{"compound": "Cs5Pb3F15", "space_group": "No. 186", "method": "r2SCAN+rVV10", "heat of formation [eV/atom]": -2.68}
{"compound": "KCaP", "space_group": "No. 129", "method": "HSEsol", "heat of formation [eV/atom]": -0.87}
{"compound": "Li5RhO4", "space_group": "C2/m", "method": "r2SCAN", "heat of formation [eV/atom]": -1.72}
{"compound": "HgMoTe", "space_group": "No. 69", "method": "r2SCAN+rVV10", "heat of formation [eV/atom]": -0.16}